{"formula": "Cl substituting for Mo at the coincidence interface of tetragonal MoSi2(110) with bcc Ta(110)", "case": "one solute per 1.06 nm² of interface, lattice-matched at 3:7 surface cells with a 24.7° twist, mismatch strain of 1.4% and -3.1% taken up by Ta", "xc": "DFT-r2SCAN", "remark": "this method missed its lab check; an idealized interface, with no sites tried inside the Ta; a lower, rearranged form isn't counted; the conductor would break within itself first", "Rice-Wang ΔW_sep per solute, solute retained on the cleaved Ta surface (< 0 embrittling) [eV]": -5.53, "ΔW_sep per unit area, solute staying with the Ta slab on separation [J/m²]": -0.83}
{"formula": "P substituting for Al at the Σ3 (111)[1-10] symmetric tilt grain boundary in CsCl-type NiAl", "case": "one solute atom per 0.57 nm²", "xc": "DFT-PBEsol", "remark": "not checked against measurements", "Δ(2γ_int) per solute atom in the Rice-Wang model, solute at its most stable site on either fracture surface (negative = embrittling) [eV]": -1.12}
{"formula": "interstitial H at the coincidence interface of Si-terminated CoSi2(111) with bcc Ta(110)", "case": "one solute per 1.22 nm² of interface, lattice-matched at 5:8 surface cells with a 24.7° twist, mismatch strain of 0.5% and -1.5% taken up by Ta", "xc": "DFT-PBEsol", "remark": "the same calculation in r2SCAN missed its lab check; an idealized interface, with no sites tried inside the Ta; the conductor would break within itself first", "Rice-Wang ΔW_sep per solute, solute retained on the cleaved Ta surface (< 0 embrittling) [eV]": -0.65}
{"formula": "interstitial H at the Σ5 (310)[001] symmetric tilt grain boundary in fluorite CoSi2", "case": "one solute atom per 0.89 nm²", "xc": "DFT-r2SCAN", "remark": "not checked against measurements; the host has moments that may be an artifact; the fracture surfaces are metastable", "Rice-Wang change in work of separation per solute atom, solute left in its as-cleaved position (negative if embrittling) [eV]": -0.61, "W_sep(segregated) − W_sep(clean), as-cleaved solute position [J/m²]": -0.11, "free-surface segregation energy from an interstitial site in bulk CoSi2 (negative if bound), solute left where the cleavage finds it [eV]": -1.45}
{"formula": "Co at the Σ7 (321)[-111] symmetric tilt grain boundary in fcc Rh", "case": "one solute atom per 0.81 nm²", "xc": "RPBE", "remark": "only its sign in r2SCAN was checked against measurements", "Δ(2γ_int) per solute atom in the Rice-Wang model, solute at its most stable site on either fracture surface (negative = embrittling) [eV]": 0.04}
{"formula": "C substituting for Si at the coincidence interface of tetragonal MoSi2(110) with Ti-terminated TiN(111)", "case": "one solute atom per 0.71 nm², matched at 4:9 surface cells, rotated by 0.1°, TiN strained by 0.9% and 0.6%", "xc": "RPBE", "remark": "the same calculation in r2SCAN missed its lab check; an idealized interface, with no sites tried inside the TiN; the conductor would break within itself first", "change in Griffith work of interfacial separation per solute atom (Rice-Wang, negative if embrittling), solute on the MoSi2 fracture surface [eV]": 0.24}
{"formula": "interstitial N at the Σ3 (111)[1-10] symmetric tilt grain boundary in CsCl-type RhAl", "case": "one solute atom per 0.61 nm²", "xc": "RPBE", "remark": "not checked against measurements; the fracture surfaces are metastable", "Δ(2γ_int) per solute atom in the Rice-Wang model, solute at its most stable site on either fracture surface (negative = embrittling) [eV]": -1.62}
{"formula": "N interstitial at the coincidence-lattice interface between Al3Sc(111) and Ti-terminated TiN(111)", "case": "areal solute density 1/0.87 nm⁻², commensurate 1:4 surface cells, θ = 0°, ε(TiN) = -3.4%, -3.4%", "xc": "DFT-r2SCAN", "remark": "this method missed its lab check; an idealized interface, with no sites tried inside the TiN; the conductor would break within itself first", "change in Griffith work of interfacial separation per solute atom (Rice-Wang, negative if embrittling), solute on the TiN fracture surface [eV]": -0.84, "W_sep(segregated) − W_sep(clean) per unit area, solute on the TiN fracture surface [J/m²]": -0.16}
{"formula": "interfacial Ni in the Mo(110)/Si3N4(0001) coincidence interface (beta polymorph of Si3N4)", "case": "areal solute density 1/1.05 nm⁻², commensurate 15:2 surface cells, θ = 19.5°, ε(Si3N4) = 3.6%, 1.5%", "xc": "DFT-PBEsol", "remark": "the same calculation in r2SCAN missed its lab check; an idealized interface, with no sites tried inside the Si3N4; the fracture surfaces are metastable; includes a transfer of charge that parted faces wouldn't have", "change in Griffith work of interfacial separation per solute atom (Rice-Wang, negative if embrittling), solute on the Si3N4 fracture surface [eV]": 0.10}
{"formula": "Zr at the Σ7 (21-30)[0001] symmetric tilt grain boundary in hcp Ru", "case": "one solute atom per 0.61 nm²", "xc": "RPBE", "remark": "only its sign in r2SCAN was checked against measurements; the host has moments that may be an artifact", "Δ(2γ_int) per solute atom in the Rice-Wang model, solute at its most stable site on either fracture surface (negative = embrittling) [eV]": 0.14}
{"formula": "O at the coincidence interface of Rh(111) with two sheets of graphene", "case": "one solute atom per 0.81 nm², matched at 13:16 surface cells, rotated by 13.9°, graphene strained by -1.6% and -1.6%", "xc": "r²SCAN+rVV10", "remark": "the same calculation in r2SCAN missed its lab check; an idealized interface, with no sites tried inside the graphene; the host has moments that may be an artifact", "change in work of separation per solute atom (Rice-Wang model, solute left on the graphene surface, negative for embrittlement) [eV]": 2.99, "change in the work of separation per area (solute on the graphene fracture surface) [J/m²]": 0.59}
{"formula": "W impurity at the bcc-Mo Σ13(510)[001] STGB", "case": "one impurity atom per 0.76 nm²", "xc": "RPBE", "remark": "only its sign in r2SCAN was checked against measurements", "Δ(2γ_int) per solute atom in the Rice-Wang model, solute at its most stable site on either fracture surface (negative = embrittling) [eV]": -0.03}
{"formula": "Co at the Σ27 (115)[1-10] symmetric tilt grain boundary in fcc Cu", "case": "one solute atom per 1.00 nm²", "xc": "DFT-PBEsol", "remark": "only its sign in r2SCAN was checked against measurements", "Δ(2γ_int) per solute atom in the Rice-Wang model, solute at its most stable site on either fracture surface (negative = embrittling) [eV]": -0.09}
{"formula": "Ag substituting for Al at the Σ5 (210)[001] symmetric tilt grain boundary in L12 Al3Sc", "case": "one solute atom per 1.12 nm²", "xc": "DFT-r2SCAN", "remark": "not checked against measurements", "Rice-Wang change in work of separation per solute atom, solute left in its as-cleaved position (negative if embrittling) [eV]": 0.73, "W_sep(segregated) − W_sep(clean), as-cleaved solute position [J/m²]": 0.10, "surface segregation energy from a substitutional site in bulk Al3Sc, solute left at its as-cleaved site (negative if bound) [eV]": 0.14}
{"formula": "S substituting for Si at the coincidence interface of Si-terminated CoSi2(111) with two sheets of graphene", "case": "one solute atom per 1.10 nm², matched at 3:7 surface cells, rotated by 10.9°, graphene strained by 0.1% and 0.1%", "xc": "rev-vdW-DF2", "remark": "the same calculation in r2SCAN missed its lab check; an idealized interface, with no sites tried inside the graphene", "change in Griffith work of interfacial separation per solute atom (Rice-Wang, negative if embrittling), solute on the CoSi2 fracture surface [eV]": 0.00}
{"formula": "Mn substituting for Ir at the Σ3 (111)[1-10] symmetric tilt grain boundary in CsCl-type IrAl", "case": "one solute atom per 0.62 nm²", "xc": "DFT-PBEsol", "remark": "not checked against measurements; a lower, rearranged form isn't counted; the fracture surfaces are metastable", "Δ(2γ_int) per solute atom in the Rice-Wang model, solute at its most stable site on either fracture surface (negative = embrittling) [eV]": -1.12}
{"formula": "lead at the Σ9 (221)[1-10] symmetric tilt grain boundary in fcc aluminum", "case": "one impurity atom per 0.96 nm²", "xc": "DFT-r2SCAN", "remark": "only its sign was checked against measurements", "Δ(2γ_int) per solute atom in the Rice-Wang model, solute at its most stable site on either fracture surface (negative = embrittling) [eV]": -1.57, "work of separation with solute minus that without, per area (solute at the most stable site of either fracture surface) [J/m²]": -0.26}
{"formula": "interstitial O at the coincidence interface of Al3Sc(111) with two sheets of graphene", "case": "one solute atom per 0.87 nm², matched at 3:16 surface cells, rotated by 30°, graphene strained by 1.8% and 1.8%", "xc": "r²SCAN+rVV10", "remark": "the same calculation in r2SCAN missed its lab check; an idealized interface, with no sites tried inside the graphene", "change in work of separation per solute atom (Rice-Wang model, solute left on the graphene surface, negative for embrittlement) [eV]": 5.64, "change in the work of separation per area (solute on the graphene fracture surface) [J/m²]": 1.04}
{"formula": "Si substituting for Ru at the Σ5 (310)[001] symmetric tilt grain boundary in CsCl-type RuAl", "case": "one solute atom per 0.84 nm²", "xc": "RPBE", "remark": "not checked against measurements", "Δ(2γ_int) per solute atom in the Rice-Wang model, solute at its most stable site on either fracture surface (negative = embrittling) [eV]": -1.24}
{"formula": "interfacial Al in the Ir(111)/Si3N4(0001) coincidence interface (beta polymorph of Si3N4)", "case": "areal solute density 1/1.60 nm⁻², commensurate 25:3 surface cells, θ = 30°, ε(Si3N4) = 3.2%, 3.2%", "xc": "DFT-PBEsol", "remark": "the same calculation in r2SCAN missed its lab check; an idealized interface, with no sites tried inside the Si3N4; includes a transfer of charge that parted faces wouldn't have", "change in Griffith work of interfacial separation per solute atom (Rice-Wang, negative if embrittling), solute on the Si3N4 fracture surface [eV]": 2.22}
{"formula": "Ru at the Σ5 (210)[001] symmetric tilt grain boundary in fcc Ir", "case": "one solute atom per 0.83 nm²", "xc": "RPBE", "remark": "only its sign in r2SCAN was checked against measurements; the fracture surfaces are metastable", "Δ(2γ_int) per solute atom in the Rice-Wang model, solute at its most stable site on either fracture surface (negative = embrittling) [eV]": -0.03}
{"formula": "O at the Rh(111)/TiN(001) coincidence interface", "case": "areal solute density 1/1.00 nm⁻², commensurate 16:11 surface cells, θ = 4.3°, ε(TiN) = 2.4%, -0.8%", "xc": "RPBE", "remark": "the same calculation in r2SCAN missed its lab check; an idealized interface, with no sites tried inside the TiN", "Rice-Wang ΔW_sep per solute, solute retained on the cleaved Rh surface (< 0 embrittling) [eV]": -1.30}
{"formula": "interstitial H at the coincidence interface of tetragonal MoSi2(110) with Ta-terminated WC-type TaN(0001)", "case": "one solute atom per 0.71 nm², matched at 4:9 surface cells, rotated by 0.1°, TaN strained by 2.8% and 2.5%", "xc": "RPBE", "remark": "the same calculation in r2SCAN missed its lab check; an idealized interface, with no sites tried inside the TaN; the conductor would break within itself first", "change in Griffith work of interfacial separation per solute atom (Rice-Wang, negative if embrittling), solute on the MoSi2 fracture surface [eV]": -0.40}
{"formula": "P at the Ru(0001)/TiN(111) coincidence interface with N-terminated TiN", "case": "areal solute density 1/1.01 nm⁻², commensurate 16:13 surface cells, θ = 13.9°, ε(TiN) = 0.3%, 0.3%", "xc": "DFT-r2SCAN", "remark": "this method missed its lab check; an idealized interface, with no sites tried inside the TiN", "change in Griffith work of interfacial separation per solute atom (Rice-Wang, negative if embrittling), solute on the TiN fracture surface [eV]": -1.18, "W_sep(segregated) − W_sep(clean) per unit area, solute on the TiN fracture surface [J/m²]": -0.19}